Simulation summary

Compound	Space group	Functional	Result
Al2 Mg3 O6	R3m	r²SCAN	mean electron mass 0.37 electron masses
As1 Be1 P1 Sn1	Cc	SCAN	mean electron mass 0.32 electron masses
Co1 Ge1 Si1	P63/mmc	PBEsol	volume 14.1 Å³ per atom
Hf1 Mo1 Te6 V1	P3m1	r2SCAN+rVV10	volume 27.1 Å³ per atom